[RPBE//rev-vdW-DF2] the reaction NH3* → NH2* + H* on Mo(110) precovered with 2.9 (CH3)3CN per nm², 1.75 nm² cell: energy barrier for the surface reaction from the adsorbed initial state = 0.76 eV, activation energy of the reverse reaction from the separately adsorbed products = 1.64 eV
[LAK on r2SCAN geometries] glassy InGaZnO4, O atom (bonded to 2 In and 2 Zn; 3.42 Å from the defect) at an O vacancy (charge 0; the missing O was bonded to 2 In and 1 Ga; nearest metals Ga at 1.7 Å, In at 1.9 Å, In at 2.7 Å, In at 3.5 Å and In at 3.6 Å) (remark: such values missed their lab check; a learned potential made the glass): ¹⁷O quadrupolar coupling constant C_Q = -3.08 MHz
[r2SCAN+rVV10] Ge(100)-(2×1), with one H on each dimer atom, band of the antisymmetric Hf-N stretch of N bonded to two C and Hf (mixed with the rock of CH3 bonded to N; 2 modes per cell) at the reacting site after the step Ge-H* + Hf(NMe2)4 → Ge-Hf(NMe2)3* + HNMe2, 1.3 nm² cell (remark: the product may have lower forms): average bond length for the stretching mode = 2.003 Å, Cartesian interatomic force constant along the bond = 20.5 eV/Å², participation of the named motion in the band = 45 %
[transition-state theory on optB88-vdW//r2SCAN+rVV10] native oxide of tungsten, modeled as amorphous WO3 with 4.1 OH per nm², reaction [C4H10O3P]* + Ru(tmm)(CO)3 → [C4H10O3P]Ru(tmm)(CO)2* + CO (Ru(tmm)(CO)3 = tricarbonyl(trimethylenemethane)ruthenium) at a full inhibitor layer of butylphosphonic acid (bound by BuPO3H2 + OH* → PC4H10O3* + H2O; 1.4 per nm²), less one molecule per cell,, surface cell area 1.46 nm², p = 10 Pa (remark: not checked against measurements; an unconfirmed saddle; one patch of a glass that a learned potential made; with estimated vibrations): log10 of net reaction events per site per second at 150 °C, disregarding competing reactions = -16.1, log10 of net reaction events per site per second at 250 °C, disregarding competing reactions = -13.2, log10 of net reaction events per site per second at 350 °C, disregarding competing reactions = -11.1
[ωB97M-V//ωB97X-D3(BJ)] gas-phase dissociation IrCp(N2)⁺ → Ir(N2)⁺ + Cp (remark: not checked against measurements; far from the other functionals): E_diss at 0 K = 4.92 eV
[r2SCAN on r2SCAN+rVV10 geometries] bare Ru(0001) surface, C atom (bonded to 2 H and C, and to 2 Ru of the surface; one of 2 alike) of intact adsorbed C2H4, surface concentration Γ = 0.99 nm⁻²: Bader atomic charge q(C) in the electronic ground state = -0.28 e, Bader charge on core-ionised C, counting the hole's positive charge = -1.16 e, number of electrons gained by the adsorbate on core-hole formation from Bader analysis, which overestimates the charge transfer = 0.79
[transition-state theory on HSE06-D3(BJ)//r2SCAN+rVV10] α-quartz SiO2(0001) with 9.7 geminal silanols per nm², etch step (*O)Si(OH)3 + H2O(g) → *OH + Si(OH)4(g) (H2O breaking the last Si-O back bond, with a neighbouring group of the surface as the proton's relay; once the site has reacted with 1 H2O), 1.44 nm² cell (remark: r2SCAN+rVV10 missed its lab check on barriers; a higher saddle may lie on the way): log10 of the reaction rate per free site in s⁻¹ from the gas phase at 1 Torr and 25 °C = -19.7, log10 of the reaction rate per free site in s⁻¹ from the gas phase at 1 Torr and 250 °C = -10.9, log10 of the reaction rate per free site in s⁻¹ from the gas phase at 1 Torr and 600 °C = -6.1, log10 of the rate constant in s⁻¹ for reaction from the adsorbed state at 25 °C = -18.7, log10 of the rate constant in s⁻¹ for reaction from the adsorbed state at 250 °C = -5.7, log10 of the rate constant in s⁻¹ for reaction from the adsorbed state at 600 °C = 1.3
[r2SCAN+rVV10//rev-vdW-DF2] the reaction CH2C(CH2)NC* → CH2CCH2* + CN* on Ni/Si-terminated NiSi(111) (remark: not checked against measurements): reaction energy at infinite separation of the adsorbed species = -0.25 eV
[DFT-HSE06] cubic La2O3, H_i, chemical potentials referenced to the elemental phases (remark: a lower state may be missing; not checked against measurements): defect formation energy with E_F halfway between the VBM and CBM = -0.33 eV, preferred defect charge q with the electron chemical potential at mid-gap = 1 e, formation energy E_f of the defect with charge +1 for a Fermi level at the top of the valence band = -2.81 eV
[PBEsol ΔSCF on r2SCAN+rVV10 geometries] bare Rh(111) surface, Cl atom (in Cl4Nb; bonded to Nb, and to Rh of the surface; one of 3 alike) of reacted NbCl5 (split into Cl4Nb (on Rh) and Cl (on Rh)), surface concentration Γ = 1.01 nm⁻² (remark: not checked against measurements; other products may be lower): ΔE_B(Cl 2p3/2) vs. the mean for inequivalent Nb-bound Cl in NbCl5(g) after adding the work function Φ of the adsorbate-free surface = -2.02 eV
[HSE06 ΔSCF on r2SCAN geometries] α-Al2O3 (R-3c), Cl on O's site next to Cl on O's site, charge +2, atom: O with 3 Al at 1.78 to 1.90 Å, 2.2 Å from the defect (remark: such values missed their lab check): O 1s core-level binding energy shift from the defect-free crystal = -0.43 eV
[PBEsol (partly with r2SCAN force constants) + T-matrix and Boltzmann transport] c-Si, Co_Si, charge +1, defect conc. 1E20 cm-3, w/o free-carrier scattering (remark: the same calculation in r2SCAN missed its lab check on dopants that give free carriers; from a small supercell, whose images affect the defect strongly; sensitive to a small gap between the defect's levels): average phonon-defect scattering rate at 1 THz = 0.24 ns⁻¹, average phonon-defect scattering rate at 1.5 THz = 1.3 ns⁻¹, average phonon-defect scattering rate at 2 THz = 5.4 ns⁻¹, average phonon-defect scattering rate at 3 THz = 160 ns⁻¹, average phonon-defect scattering rate at 4 THz = 86 ns⁻¹, average phonon-defect scattering rate at 6 THz = 100 ns⁻¹
[DFT-r2SCAN] RuAl intermetallic (Pm-3m), isolated 1.12 nm thick (111) slab, 13-atomic-layer slab, Al termination on both surfaces, ordered N overlayer adsorbed on the upper one at a coverage of 6.5 atoms/nm² (remark: this method missed its lab check on elements' work functions; the adsorbed layer is unstable against desorbing as molecules): mean work function φ (upper and lower surfaces) = 4.42 eV
[LAK with a full core hole on r2SCAN geometries] a-In–Ga–Zn–O with cation ratio In:Ga:Zn = 5:1:3, O atom (neighbours Zn at 1.92 Å (which has 4 O), Ga at 1.94 Å (5 O), In at 2.19 Å (5 O), In at 2.35 Å (6 O); 3.21 Å from the defect) at an O vacancy (charge +2; the missing O was bonded to 1 Ga and 2 Zn; nearest metals Zn at 2.4 Å, Ga at 2.5 Å, Zn at 2.7 Å, Zn at 3.0 Å and Zn at 3.4 Å), spectrum broadened by 1 eV, photon energies calibrated using the experimental ZnO peak (remark: such values missed their lab check; a learned potential made the glass; includes a lasting rearrangement of the glass): photon energy at which the O K-edge absorption cross section first reaches 0.25 Mb = 531.88 eV, O K-edge XAS intensity-weighted average energy (IWAE, 528–548 eV) = 538.51 eV, location of the 1st of 2 maxima in the O K-edge absorption cross-section = 534.2 eV, O K-edge absorption peak energy (2nd of 2 peaks) = 538.1 eV
[LAK on r2SCAN geometries] a-In–Ga–Zn–O with cation ratio In:Ga:Zn = 1:3:2, O atom (bonded to 2 Ga and 1 Zn; 3.30 Å from the defect) at interstitial H (charge -1; as a hydroxyl; nearest metals Ga at 2.4 Å, Ga at 2.4 Å, In at 2.6 Å, In at 2.6 Å and Ga at 3.0 Å) (remark: such values missed their lab check; a learned potential made the glass; it may ionize in a larger cell; metals trap two of the electrons, and in HSE06 such forms are almost never as stable as charge +1): ¹⁷O quadrupolar coupling constant C_Q = 3.85 MHz
[PBE0-D3(BJ)//ωB97X-D3(BJ)] gas-phase dissociative attachment (e + CH2FCH2 → CH2⁻ + CH2F), parent molecule: 2-fluoroethyl radical (remark: not checked against measurements): thermochemical threshold at 0 K = 3.70 eV
[TASK on r2SCAN+rVV10 geometries] hexagonal 2H-WSe2 (P63/mmc) with W sites 2% occupied by Nb (3.2×10²⁰ dopants/cm³), non-SOC calculation, bulk layered phase, ordered array of charge-neutral dopants, undoped lattice constants from r2SCAN+rVV10 (remark: the same calculation in HSE06 missed its lab check): theoretical Δ(E_C − E_V) of the pristine host with the same density p of jellium-compensated holes = 0.002 eV
[PBE0-D3(BJ)//ωB97X-D3(BJ)] the gas-phase dissociative ionization e⁻ + SnH2(NH2) → SnH2 + NH2⁺ + 2 e⁻ (remark: not checked against measurements): thermochemical threshold at 0 K = 13.20 eV
[optB86b-vdW] 3R-stacked bilayer MoS2 (AbA BcB), at 0.5 GPa vertical pressure, sites listed from the bottom up, capitals for anions (remark: not checked against measurements): theoretical band gap E_g = 1.24 eV
[r2SCAN ΔSCF on r2SCAN+rVV10 geometries] hydroxylated m-HfO2(-111) surface with terminal OH, bridging OH and H2O coverages of 2.3, 2.3 and 2.3 nm⁻², surface O atom (bonded to H and 3 Hf; donating an H bond to O; 1.5 Å below the adsorbate-free surface's top heavy atom) beside reacted HCOOH (split into CHO2 (on Hf) and H (on O)), surface concentration Γ = 0.76 nm⁻² (remark: its lab check passed, but had no case like this; other products may be lower): O 1s binding energy (referenced to the vacuum level of the adsorbate-free surface, calibrated to one measured line) = 536.33 eV, O 1s binding energy shift relative to the substrate peak = 1.59 eV, O 1s XPS shift due to initial-state effects, measured from the substrate's own peak = 0.86 eV, final-state component of the O 1s CLS (referenced to the substrate line) = 0.73 eV
[transition-state theory on optB88-vdW//r2SCAN+rVV10] pristine W(110), Mo(CO)6 adsorbed on a full inhibitor layer of N,N-dimethylaniline (bound by PhNMe2 → C8H10N* + ½ H2; 2.0 per nm²), less one molecule per cell,, surface cell area 1.48 nm², p = 10 Pa (remark: not checked against measurements; the adsorbed molecule has taken so much charge that it has all but reacted; with estimated vibrations): log10 θ_eq of the intact molecule at 250 °C, neglecting reactions = 0.0
[DFT-PBEsol] Al3Sc intermetallic, A-type step on the (111) surface, L12 structure, unreconstructed, one layer high, from the vicinal (223) surface with terraces 11.6 Å wide, second lowest-energy edge termination in PBEsol at midway chemical potentials, whose least coordinated atom is Al with 7 neighbours, with 0.33 fewer Sc atoms per period than the crystal and its terraces would have (remark: such dipoles came out smaller than the few measured ones): step dipole moment per repeat unit (positive when it reduces the work function) = 0.315 D